DFT results

α-cristobalite SiO2(101) surface with 4.9 single silanol groups per nm², surface O atom (bonded to H and Si, and to Hf of the adsorbate; donating an H bond to O; level with the adsorbate-free surface's top heavy atom) beside the adsorbed product of the step O-Hf(NEtMe)3* + N2H4 → O-Hf(NEtMe)2(NHNH2)* + HNEtMe (earlier: Hf(NEtMe)4 binds at O-H and loses NEtMe as HNEtMe), coverage 0.61 × 10¹⁴ cm⁻² by r2SCAN+rVV10 (remark: the product may have lower forms) -> bond length O-H 0.97 Å, bond length O-Si 1.69 Å, bond length O-Hf (to the adsorbate) 2.38 Å, hydrogen-bond length from H to its acceptor (donated to O) 2.09 Å